At the transition-state theory on rev-vdW-DF2//r2SCAN+rVV10 level, bis(2,4-dimethylpentadienyl)ruthenium adsorbed on a full inhibitor layer of acetic acid (bound by AcOH + OH* → C2H3O2* + H2O; 3.4 per nm²), less one molecule per cell, on amorphous SiO<sub>2</sub> surface with an OH density of 4.1 nm⁻² (1.45 nm² cell, gas at 10 Pa) (remark: not checked against measurements; one patch of a glass that a learned potential made; the slab has a lower form; with estimated vibrations) shows a log10(equilibrium coverage) of the molecularly adsorbed species at 250 °C, as a fraction of sites and with reactions neglected of -9.0.
According to transition-state theory on r2SCAN+rVV10, HfI4 adsorbed on bare (110) face of molybdenum (1.12 nm² cell, gas at 10 Pa) has a log10(equilibrium coverage) of the molecularly adsorbed species at 250 °C, as a fraction of sites and with reactions neglected of 0.0.
According to transition-state theory on HSE06-D3(BJ)//r2SCAN+rVV10, Mo(CO)6 adsorbed on a full inhibitor layer of 2,2,6,6-tetramethyl-3,5-heptanedione (enol) (bound by Hthd + NH2* → C11H19O2* + NH3; 1.7 per nm²) on a-Si<sub>3</sub>N<sub>4</sub> with 4.3 NH<sub>2</sub>/nm² and 4.3 NH/nm² (1.16 nm² cell, gas at 10 Pa) (remark: not checked against measurements; one patch of a glass that a learned potential made; the slab has a lower form; with estimated vibrations) has a log10(equilibrium coverage) of the molecularly adsorbed species at 250 °C, as a fraction of sites and with reactions neglected of -9.0.
According to transition-state theory on rev-vdW-DF2//r2SCAN+rVV10, bis(ethylcyclopentadienyl)ruthenium adsorbed on a full inhibitor layer of pivalic acid (bound by tBuCOOH → C5H9O2* + ½ H2; 3.8 per nm²) on bare (0001) face of ruthenium (1.57 nm² cell, gas at 10 Pa) (remark: not checked against measurements; with estimated vibrations) has a log10(equilibrium coverage) of the molecularly adsorbed species at 250 °C, as a fraction of sites and with reactions neglected of -9.6.
At the transition-state theory on r2SCAN+rVV10 level, H2 adsorbed on amorphous Al2O3 with 7.2 OH per nm², carrying the product of O-H* + Mo(NtBu)2(NMe2)2 → O-Mo(NtBu)2(NMe2)* + HNMe2 (2.22 nm² cell, gas at 10 Pa) (remark: not checked against measurements; one patch of a glass that a learned potential made; the precursor's own reaction is doubtful; the slab has a lower form) shows a log10(equilibrium coverage) of the molecularly adsorbed species at 250 °C, as a fraction of sites and with reactions neglected of -7.9.
According to transition-state theory on optB88-vdW//r2SCAN+rVV10, MoCl5 adsorbed on a full inhibitor layer of thiophene (bound by thiophene → C4H4S*; 2.7 per nm²), less one molecule per cell, on bare (110) face of tungsten (1.48 nm² cell, gas at 10 Pa) (remark: not checked against measurements; with estimated vibrations) has a log10(equilibrium coverage) of the molecularly adsorbed species at 400 °C, as a fraction of sites and with reactions neglected of 0.0.